Calculated properties

Compound; Case; Functional; Average transverse strain [%]
CdI2-type silicon disulfide; +0.5% uniaxial strain along [11-20]; HSE06+D3; -0.088